PBE gives Al5IrRh4 (P4/m, No. 83) a theoretical bandgap of 0.0 eV. PBEsol gives Ge13Si3 (Cm, No. 8) (remark: doubtful: it includes the strain energy of another functional's geometry) an enthalpy of formation of 0.0 eV atom⁻¹.